Computed values

MgCd$_4$Se$_2$Te$_3$ (space group I$\bar{4}$m2), -1.5% uniaxial strain along [110]; PET-OMAD-S (machine-learned potential); elastic strain energy: 0.513 meV/atom; applied uniaxial stress (σ > 0 for tension): -0.349 GPa
ScNi$_6$C$_2$Te$_2$ (space group Pm), +2.4% biaxial strain in the (100) plane; MACE-MPA-0 (machine-learned potential); elastic strain energy: 4.703 meV/atom; average in-plane stress (σ$_{xx}$ + σ$_{yy}$)/2 (tensile > 0): 2.083 GPa
HfTiO4 (space group I-4m2), -2% biaxial strain in the (100) plane; SevenNet-0 (machine-learned potential); elastic strain energy: 10.24 meV/atom; average in-plane stress (σ$_{xx}$ + σ$_{yy}$)/2 (tensile > 0): -6.466 GPa
filled skutterudite LaFe$_4$P$_{12}$, -2.4% uniaxial strain along [111], other dimensions held; PET-OMAD-S (machine-learned potential); elastic strain energy: 7.814 meV/atom; applied uniaxial stress (σ > 0 for tension): -7.789 GPa
MgCdAl$_4$O$_8$ (space group F$\bar{4}$3m), -3% biaxial strain in the (001) plane; GGA-PBE; elastic strain energy: 12.96 meV/atom; average in-plane stress (σ$_{xx}$ + σ$_{yy}$)/2 (tensile > 0): -6.694 GPa
Cu$_2$CdSn (space group P$\bar{6}$m2), +2.4% biaxial strain in the (11-20) plane; GGA-PBE (remark: doubtful); elastic strain energy: 3.061 meV/atom
CaCu2O2 (space group I41/amd), +1.5% shear strain between [110] and [001]; PBE+D3; elastic strain energy: 0.292 meV/atom; tangential stress: 0.438 GPa
Ba$_3$HfTi$_2$O$_9$ (space group Pmm2), -0.8% biaxial strain in the (001) plane; GGA-PBE; elastic strain energy: 1.845 meV/atom; average in-plane stress (σ$_{xx}$ + σ$_{yy}$)/2 (tensile > 0): -2.504 GPa
LaCuSTe (space group P21/c), -1.5% biaxial strain in the (010) plane; CHGNet 0.3.0 (machine-learned potential); elastic strain energy: 1.592 meV/atom; average in-plane stress (σ$_{xx}$ + σ$_{yy}$)/2 (tensile > 0): -0.701 GPa
SnPb$_2$S$_3$ (space group Immm), +4.5% biaxial strain in the (001) plane, other dimensions held; GGA-PBEsol; elastic strain energy: 38.43 meV/atom; average in-plane stress (σ$_{xx}$ + σ$_{yy}$)/2 (tensile > 0): 5.049 GPa
MgZn$_3$S$_4$ (space group P3m1), +1.5% biaxial strain in the (0001) plane; GGA-PBE; elastic strain energy: 3.377 meV/atom; average in-plane stress (σ$_{xx}$ + σ$_{yy}$)/2 (tensile > 0): 1.695 GPa
Pb$_2$SeTe (space group Pmc2$_1$), +3% biaxial strain in the (100) plane, other dimensions held; GGA-PBEsol (remark: doubtful); elastic strain energy: 12.20 meV/atom
theta-CuGa$_2$ (space group P4/mmm), +4.5% biaxial strain in the (001) plane, other dimensions held; GGA-PBEsol (remark: doubtful); elastic strain energy: 32.84 meV/atom
Na2LiF3 (space group P-3m1), -2% biaxial strain in the (0001) plane; PBEsol+D3(BJ); elastic strain energy: 2.974 meV/atom; average in-plane stress (σ$_{xx}$ + σ$_{yy}$)/2 (tensile > 0): -2.443 GPa
Li$_7$TaO$_6$ (space group R3), +1.5% uniaxial strain along [1-100], other dimensions held; PET-OMat-S (machine-learned potential); elastic strain energy: 1.039 meV/atom; applied uniaxial stress (σ > 0 for tension): 2.304 GPa
monoclinic barium bismuthate (space group C2/m), +2.25% shear strain between [010] and [001]; SevenNet-0 (machine-learned potential); elastic strain energy: 1.319 meV/atom; tangential stress: 1.083 GPa
B$_2$NP (space group R3m), +1% biaxial strain in the (0001) plane; PET-MAD-S 1.6 (machine-learned potential); elastic strain energy: 2.460 meV/atom; average in-plane stress (σ$_{xx}$ + σ$_{yy}$)/2 (tensile > 0): 4.554 GPa
Mg$_2$AsO$_5$ (space group Pnnm), -2% uniaxial strain along [010]; SevenNet-0 (machine-learned potential); elastic strain energy: 1.256 meV/atom; applied uniaxial stress (σ > 0 for tension): -1.448 GPa
YSc$_3$In$_2$N$_6$ (space group Cm), -0.75% uniaxial strain along [100]; GGA-PBE; elastic strain energy: 0.498 meV/atom; applied uniaxial stress (σ > 0 for tension): -1.586 GPa
CaF2-type platinum dialuminide, +1% biaxial strain in the (001) plane; MACE-MPA-0 (machine-learned potential); elastic strain energy: 1.326 meV/atom; average in-plane stress (σ$_{xx}$ + σ$_{yy}$)/2 (tensile > 0): 1.246 GPa
GaAlO$_3$ (space group Cm), -1% biaxial strain in the (001) plane; MACE-MPA-0 (machine-learned potential); elastic strain energy: 2.291 meV/atom; average in-plane stress (σ$_{xx}$ + σ$_{yy}$)/2 (tensile > 0): -3.567 GPa
InGa$_7$Te$_3$Se$_5$ (space group P3m1), +2.25% shear strain between [11-20] and [0001]; DFT-LDA; elastic strain energy: 0.319 meV/atom; tangential stress: 0.178 GPa
Ga2AlAs3 (space group Imm2), +2% uniaxial strain along [010]; GFN1-xTB (tight binding); elastic strain energy: 2.110 meV/atom; applied uniaxial stress (σ > 0 for tension): 1.413 GPa
TiPtSe$_2$Te$_2$, 2D sheet, +2% uniaxial strain along a shortest lattice vector; r2SCAN meta-GGA; elastic strain energy: 2.559 meV/atom; 2D uniaxial stress σ (positive in tension): 1.182 N/m
BaTiO3 (space group Amm2), +2.4% biaxial strain in the (100) plane; GGA-PBEsol; elastic strain energy: 6.340 meV/atom; average in-plane stress (σ$_{xx}$ + σ$_{yy}$)/2 (tensile > 0): 3.291 GPa
YScIn$_2$N$_4$ (space group Cm), +3% shear strain between [001] and [010]; MACE-MPA-0 (machine-learned potential); elastic strain energy: 3.487 meV/atom; tangential stress: 2.841 GPa
Zn$_2$GeSiN$_4$ (space group P2$_1$), +4.5% shear strain between [001] and [010]; MACE-MPA-0 (machine-learned potential); elastic strain energy: 6.467 meV/atom; tangential stress: 4.094 GPa
Hf3S5Te, sheet, +3% biaxial strain in its plane; GGA-PBE (remark: doubtful); elastic strain energy: 17.21 meV/atom
ZnCd$_5$Te$_6$ (space group P31m), -1% biaxial strain in the (0001) plane; PET-MAD-S 1.6 (machine-learned potential); elastic strain energy: 1.586 meV/atom; average in-plane stress (σ$_{xx}$ + σ$_{yy}$)/2 (tensile > 0): -0.733 GPa
Ag$_5$PS$_4$Cl$_2$ (space group Amm2), -1.6% biaxial strain in the (010) plane; GGA-PBE; elastic strain energy: 2.277 meV/atom; average in-plane stress (σ$_{xx}$ + σ$_{yy}$)/2 (tensile > 0): -0.978 GPa
LaPbAlTiO$_6$ (space group F$\bar{4}$3m), +3% uniaxial strain along [001], other dimensions held; MACE-MPA-0+D3(BJ) (machine-learned potential); elastic strain energy: 9.254 meV/atom; applied uniaxial stress (σ > 0 for tension): 8.105 GPa
Y$_6$ScInN$_8$ (space group C2/m), +2.4% uniaxial strain along [001]; PET-MAD-S 1.6 (machine-learned potential); elastic strain energy: 6.509 meV/atom; applied uniaxial stress (σ > 0 for tension): 6.056 GPa